| compound | case | functional | remark | adsorption energy (negative values indicate binding) [eV] | change in adsorbate binding energy from the clean surface (positive = weakened, negative = strengthened) [eV] |
|---|---|---|---|---|---|
| SiH3N(CH3)2 adsorbed on the Si-terminated CoSi2(111) surface precovered with 16.1 Si atoms/nm² | lateral cell area: 1.12 nm² | rev-vdW-DF2 | this method missed its lab check on clean surfaces | -0.78 | 0.23 |